First-principles data

With r2SCAN meta-GGA, we obtain for AgZn4Ga (space group C2/m) an E_form of 0.04 eV/atom.
Calculations on Ta2CoRhSn2 (space group Pm) with r2SCAN meta-GGA yield an E_form of -0.37 eV/atom.
With r2SCAN meta-GGA, we obtain for ordered Mg0.5Zn1.5IrGe (space group P3m1) an elastic tensor component C11 of 272 GPa, an elastic tensor component C12 of 168 GPa, an elastic tensor component C13 of 50.1 GPa, an elastic tensor component C33 of 229 GPa, an elastic tensor component C44 of 51.0 GPa and an elastic tensor component C14 of -2.9 GPa.
Calculations on BaHfCuAs3 (space group Cmcm) with r2SCAN meta-GGA yield an Im ε_inter at ħω = 3 eV of 12 and an Im ε_inter at ħω = 5 eV of 8.5.
Calculations on InSnO2 (space group R-3m) with r2SCAN meta-GGA yield an In 5s partial density of states at the Fermi level per eV per In atom of 0.013, an In 5p partial density of states at the Fermi level per eV per In atom of 0.007, a Sn 5s partial density of states at the Fermi level per eV per Sn atom of 0.12, a Sn 5p partial density of states at the Fermi level per eV per Sn atom of 0.24 and an O 2p partial density of states at the Fermi level per eV per O atom of 0.033.
Calculations on Cs2GaCrF6 (space group Fm-3m) with r²SCAN+U yield an E_form of -2.82 eV/atom.
With r²SCAN+rVV10, we obtain for RuW2Te4 (space group P1) an elastic tensor component C45 of 1.0 GPa, an elastic tensor component C46 of 1.2 GPa and an elastic tensor component C56 of 0.1 GPa.
With r²SCAN+rVV10 shifted to the HSE06 gap, we obtain for Rb2EuCdBi2 (space group P-4m2) a refractive index perpendicular to the c axis at 589 nm of 3.39 and a nc(589 nm) of 3.38.